First-principles data

Crystal, Space group, System, measured, Functional, Remark, Result
CO5Sc5 (100), #12, film 9.4 angstroms in thickness, -, AM05, -, work function 1.7 eV
Y2Ni2O5, P42/m, -, -, r²SCAN+rVV10, -, calculated E_gap 1.1 eV
AgPtSc (001), #129, film 8.7 angstroms in thickness, -, HSE06, doubtful: it includes the strain energy of another functional's geometry, specific surface energy 1.4 J/m2
A-type lanthanum oxide, -, "neutral hydrogen interstitial (H_i), 30 atoms/cell", undoped La2O3 (P-3m1): band gap = 6.0 eV, HLE17, "doubtful: the run may have ended in a false, metastable or unconverged electronic or spin state", calculated largest eigenvalue gap in the neighborhood of the Fermi level 3.372 eV; calculated energy of the lowest unoccupied state relative to the highest occupied state 0.000 eV
La4LuO9Y, #8, "neutral lanthanum vacancy defect (Vac_La) (site 3 of 4), 30 atoms/cell", -, r2SCAN, -, calculated largest eigenvalue gap in the neighborhood of the Fermi level 2.975 eV; calculated energy of the lowest unoccupied state relative to the highest occupied state 0.683 eV
Sc3Ru2IrAl3, P-62m, "(10-10) surface, 5.9 Å film", -, rev-vdW-DF2, doubtful: it includes the strain energy of another functional's geometry, specific surface energy 1.8 J/m2
CN5Ta2W4, #156, "neutral tungsten vacancy defect (Vac_W) (site 1 of 4), 48 atoms/cell", -, PBEsol, -, "near-Fermi-level density of states (DOS, window half-width ≈ 0.4 eV) 0.317 states/eV per atom"
As2AuCs3K2, #166, "neutral antisite gold on the arsenic sublattice (Au_As), 32 atoms/cell", -, HSE06, -, average outward displacement of the defect's nearest neighbors 0.452 angstrom; maximum host-atom displacement 0.452 angstrom
InS6Ti3, #164, "oxygen-for-sulfur substitution (O_S) (site 1 of 3), substituted fraction x = 1/24", -, r2SCAN, -, "near-Fermi-level density of states (DOS, window half-width ≈ 0.4 eV) 0.369 states/eV per atom"
Co3Ni (100), #59, film 6.0 angstroms in thickness, -, r2SCAN, doubtful: it includes the strain energy of another functional's geometry, specific surface energy 2.2 J/m2
IrMnTiZn, #216, -, -, PBEsol+SOC, -, "near-Fermi-level density of states (DOS, window half-width ≈ 0.2 eV) 1.201 states/eV per atom; largest single-site spin moment (m_max) 2.738 μ_B; highest atom-resolved orbital moment mL in absolute value 0.104 μ_B"
rhombohedral perovskite AlBiO3, -, "vanadium-for-aluminum substitution, x_V = 7.14%", -, HSE06, "doubtful: the k-points may have missed a band edge, or a crossing of bands", calculated largest eigenvalue gap in the neighborhood of the Fermi level 3.155 eV; calculated energy of the lowest unoccupied state relative to the highest occupied state 3.155 eV
AlCs2FH4, #123, -, -, LDA, doubtful: it includes the strain energy of another functional's geometry, formation enthalpy -1.0 eV atom⁻¹
MoPd12, Im-3, "(001) surface, 3.7 Å film", -, r2SCAN, -, mean nearest-neighbour (NN) spacing 2.581 angstrom; extent of the slab's atomic coordinates along the surface normal 2.657 angstrom; closest atom–atom distance 2.573 angstrom
PtPd3P, C2/m, "(110) surface, 10.6 Å film", -, r2SCAN, -, specific surface energy 1.7 J/m2
SrCu2AsSb, P4/nmm, "Sn substituting for Sb, 1 in 8", -, SevenNet-l3i5 (machine-learned potential), -, substitution energy E_sub 0.3 eV
Bi2Se2Te, #160, "ultrathin sheet, 2-layer", -, PBEsol+D3(BJ), doubtful, IP 5.0 eV
ordered W0.75Mo0.25S0.75Se1.25, #156, "neutral selenium vacancy defect (Vac_Se) (site 5 of 5), supercell size: 36 atoms, reference: pure elements", -, optB88-vdW, doubtful: it includes the strain energy of another functional's geometry, defect formation energy 2.5 eV
A15 Nb3Al, Pm-3n, "Mo substituting for Nb, 1 in 24", -, r2SCAN, -, substitution energy E_sub 0.0 eV
Mg4Pt2InAl, P-6m2, -, -, r2SCAN, -, unit-cell edge length a 4.507 angstrom; cell length c 8.509 angstrom
ordered Ba0.5Sr0.25Ca0.25S, #10, "selenium-for-sulfur substitution (Se_S) (next to 3 Ba, 2 Ca and 1 Sr), x_Se = 6.25%", -, HSE06, -, unit-cell edge length a 7.532 angstrom; unit cell dimension b 4.347 angstrom; cell length c 7.560 angstrom; mean dopant–neighbour distance over the 6 closest atoms 3.132 angstrom; atomic volume change ΔΩ/Ω0 0.713 %
Cs2TaBr6, Fm-3m, -, -, r2SCAN, -, unit-cell edge length a 10.85 angstrom; D_calc 4.823 g/cm^3; mean nearest-neighbour (NN) spacing 2.852 angstrom; closest atom–atom distance 2.570 angstrom
Ni4Ru, #71, -, -, BEEF-vdW, -, "near-Fermi-level density of states (DOS, window half-width ≈ 0.2 eV) 1.559 states/eV per atom"
Ir2La2Ni (100), #71, film 8.5 angstroms in thickness, -, MACE-MPA-0 (machine-learned potential), -, specific surface energy 1.1 J/m2